Computed values

SG4 run on Ti6MoCo5 intermetallic (Cmmm, #65), (010) surface, 12.5-Å-thick slab finished: computed band gap = 0.00 eV